1. amorphous SiO2 with 4.1 OH per nm², reaction AlHMe2 → AlC2H6* + H* (AlHMe2 = hydridodimethylaluminium) at a full inhibitor layer of (dimethylamino)trimethylsilane (bound by SiMe3(NMe2) + H* → SiC3H9* + C2H7N; 2.8 per nm²), 1.45 nm² cell: r2SCAN+rVV10 (remark: one patch of a glass that a learned potential made; the slab has a lower form) qB(reacting Si, TS) from Bader charge analysis 3.26 e, qB(reacting O, TS) from Bader charge analysis -1.69 e, qB(reacting Al, TS) from Bader charge analysis 2.43 e, qB(reacting H, TS) from Bader charge analysis -0.74 e